First-principles data

## Mg2Cd2SSe3 (P3m1), +1% biaxial strain in the (11-20) plane
r²SCAN results
static dielectric constant ε_0: 8.1

## NaBeAs (P6₃/mmc, no. 194)
GGA-PBEsol results
ΔH_f: -0.38 eV atom⁻¹

## Li₂Al₂Se₃Te (C2, no. 5)
GGA-PBEsol results
hole effective mass (harmonic mean over directions): 0.526 m₀
VRH shear modulus G: 15.81 GPa
Hill-averaged Young's modulus: 41.42 GPa
ν_H: 0.310
v_L (polycrystal): 3.951 km/s

## Ge₂Si (P3m1, no. 156), (0001)-plane biaxial strain: -2.25%
HSE results
computed bandgap energy: 0.89 eV

## Pb₄Mg₂S₃Se₃ (C2/m, no. 12)
r²SCAN results
ΔH_f: -0.92 eV atom⁻¹

## VInF₃ (Pm-3m, no. 221)
r²SCAN results
net magnetic moment μ: 0.00 μ_B/atom

## CoCu2In2 (P3m1), at 8 GPa
PET-OMat-S (machine-learned potential) results
remark: without LO-TO splitting
highest optical phonon frequency at Γ: 243 1/cm

## Mg₂AlNbO₆ (Fm-3m, no. 225)
GGA-PBEsol results
193 nm extinction coefficient: 0.778
orientationally averaged refractive index in the long-wavelength limit: 2.174
birefringence (n_e − n_o): 0.000